WC (space group P-6m2), WC-type structure, in shear on (11-22) along [-1-123], other stresses relaxed
functional: RPBE
remark: not checked against measurements
engineering shear strain γ_m corresponding to the stress maximum: 28 %

α-cristobalite SiO2(101) with 4.9 single silanols per nm², band of the N-C stretch of CH2 bonded to C and N (mixed with the N-C stretch of CH3 bonded to N; the higher in wavenumber of 2 such; one mode per cell) at the reacting site after the step O-H* + Hf(NEtMe)4 → O-Hf(NEtMe)3* + HNEtMe, 1.6 nm² cell
functional: rev-vdW-DF2
remark: such values missed their lab check in r2SCAN+rVV10; the product may have lower forms
harmonic vibrational wavenumber ν̃: 1146 cm^-1

zinc blende SiGe, point defect Pt(Si), an ordered alloy, charge +1, spin 1/2, about C3v symmetry, nucleus: Si with 4 Ge at 2.40 Å, 7.8 Å from the atom with the most spin, mean of 3 alike
functional: DD-PBE0 on HSE06 geometries
remark: sensitive to the k-mesh; the isotropic part lacks core polarization
²⁹Si isotropic hyperfine coupling constant: -5.45 MHz
b(²⁹Si) (A∥ = a + 2b): -1.66 MHz

1L MoS2 with 2.9 Cl_S substitutions per nm², recoil ejection of MoCl from the surface, kick along the outward normal to the group MoCl as a whole with ligands that it shared with its neighbours, which has 4 Mo-S, 1 Mo-Cl and 2 Cl-Mo bonds to the surface and whose Mo lies 1.90 Å below the highest atom, 1.40 nm² cell at 0 K
functional: r²SCAN
remark: not checked against measurements
E_removal (neutral MoCl to infinite separation, unrelaxed): 8.95 eV

Hf(HF)NF3* formation from Hf(NH)F4* on Hf/N-terminated HfN(100)
functional: r2SCAN+rVV10//rev-vdW-DF2
remark: the same calculation in rev-vdW-DF2 missed its lab check; no saddle, and the path may rise further
barrier along the proposed path, relative to the adsorbed reactant: 3.65 eV

4H-SiC, B(Si)-Cl(C) pair, 4H polytype, charge -1, spin 1/2, on the hexagonal site of C and the quasi-cubic site of Si, about C1 symmetry, nucleus: C with 4 Si at 1.88 to 1.89 Å, 4.42 Å from the atom with the most spin
functional: PBEsol on HSE06 geometries
isotropic HFCC for ¹³C: 24.5 MHz
¹³C anisotropic hyperfine parameter b (A∥ = a + 2b): 1.41 MHz
integrated spin magnetization in the atom's Voronoi volume: 0.016 electrons

amorphous Ga-Zn mixed oxide with a molar Ga-to-Zn ratio of 1:1, O atom (bonded to 2 Ga and 1 Zn at 1.84 to 1.98 Å), defect-free, quenched sample 3
functional: r²SCAN
remark: such values missed their lab check; a learned potential made the glass
electric quadrupole coupling constant C_Q of the O-17 nucleus: 4.36 MHz
electric field gradient asymmetry parameter: 0.52

dissociation step *COOH → *CO + *OH on the (100) facet of Rh
functional: r2SCAN+rVV10//rev-vdW-DF2
remark: the same calculation in rev-vdW-DF2 missed its lab check; the saddle is mainly another motion than the bond's breaking
barrier height from the adsorbed reactant to the transition state: 0.66 eV